Calculated properties

formula, case, method, remark, nuclear quadrupole coupling constant C_Q of ⁶⁷Zn [MHz]
amorphous gallium-zinc oxide (1:2 Ga:Zn), "Zn atom (bonded to 4 O; 3.25 Å from the defect) at an O vacancy holding one H (charge +1; as H on metal; the missing O was bonded to 1 Ga and 3 Zn; nearest metals Zn at 1.7 Å, Zn at 2.3 Å, Zn at 2.5 Å, Zn at 2.6 Å and Ga at 3.3 Å)", HSE06 on r²SCAN geometries, such values missed their lab check; a learned potential made the glass; includes a lasting rearrangement of the glass, -14.5